MACE-MPA-0 (machine-learned potential) gives MgLa2CrO6 [R-3] a cell volume per atom of 12.1 Å³/atom.